MACE-MPA-0 (machine-learned potential) gives Ni12Zn3Ge (Im-3m) a transverse wave speed cT in a polycrystalline solid of 2.741 km s⁻¹ and a θD from the mean sound velocity of 405.7 K. MACE-MPA-0 (machine-learned potential) predicts that neutral Al on the Ag site (5-fold site) in tetragonal Al2Ag2Ba (P4/nmm, tetragonal) (vs. pure elements, 30 atoms/cell) has an energy of formation of -0.11 eV.